{"formula": "AlBNP", "sg": "Pmc21", "xc": "PET-OMAD-S (machine-learned potential)", "ΔHf [eV/atom]": -0.64}
{"formula": "GeTiO3", "sg": "R-3", "xc": "rev-vdW-DF2", "ΔHf [eV/atom]": -2.47}
{"formula": "ISSb", "sg": "P21/m", "experiment": "ISSb (phase not stated): formation enthalpy = -25.4 kcal/mol (vapour pressure measurement)", "xc": "PBE+D3(BJ)", "remark": "doubtful: it includes the strain energy of another functional's geometry", "ΔHf [eV/atom]": -0.52}
{"formula": "HfSi2N4", "sg": "Cc", "xc": "SevenNet-l3i5 (machine-learned potential)", "ΔHf [eV/atom]": -1.14}
{"formula": "Co3Mn", "sg": "Pm-3m", "xc": "PBEsol", "remark": "doubtful", "ΔHf [eV/atom]": 0.08}
{"formula": "As2Pd", "sg": "C2/c", "xc": "r2SCAN", "remark": "doubtful: it includes the strain energy of another functional's geometry", "ΔHf [eV/atom]": -0.32}
{"formula": "Al4AsB4P6Sb", "sg": "Imm2", "xc": "PBEsol", "ΔHf [eV/atom]": -0.09}
{"formula": "ordered Ge1.5Sn0.5SiN4", "sg": "Pm", "xc": "PET-MAD-S 1.6 (machine-learned potential)", "ΔHf [eV/atom]": -0.42}
{"formula": "Al4Ga4InN10Y", "sg": "Pm", "xc": "PBEsol", "ΔHf [eV/atom]": -0.68}
{"formula": "NSr2", "sg": "R-3m", "xc": "PET-OMAD-S (machine-learned potential)", "ΔHf [eV/atom]": -0.64}
{"formula": "O2Zr", "sg": "P42/nmc", "experiment": "O2Zr (monoclinic, P21/c): formation enthalpy = -1101 kJ/mol", "xc": "r2SCAN", "remark": "doubtful: it includes the strain energy of another functional's geometry", "ΔHf [eV/atom]": -3.77}
{"formula": "Ti4Si3Ge", "sg": "Fmmm", "xc": "optB88-vdW", "remark": "doubtful: it includes the strain energy of another functional's geometry", "ΔHf [eV/atom]": -0.44}
{"formula": "B4C2Fe3Lu2Ni", "sg": "C222", "xc": "PET-OMat-S (machine-learned potential)", "ΔHf [eV/atom]": -0.43}
{"formula": "ScYN2", "sg": "C2", "xc": "r2SCAN", "ΔHf [eV/atom]": -2.02}
{"formula": "YCuAs2", "sg": "P4/nmm", "xc": "SevenNet-0 (machine-learned potential)", "ΔHf [eV/atom]": -0.83}
{"formula": "ordered Na2Zn0.5Cd0.5S2", "sg": "I222", "xc": "LDA", "remark": "doubtful: it includes the strain energy of another functional's geometry", "ΔHf [eV/atom]": -0.99}